DFT results

V/N co-substituted anatase TiO2 with 1 V on the Ti sublattice and 1 N on the O sublattice per 8 f.u., lowest arrangement found, stress-free, space group Cm, the ideal anatase cell's axes a ≤ b | r2SCAN+rVV10 (remark: not checked against measurements) | unit-cell dimension a 3.756 Å | unit-cell dimension b 3.820 Å | c 9.422 Å | formula-unit volume 33.80 Å^3 | largest deviation of α, β or γ from 90° 0.4 deg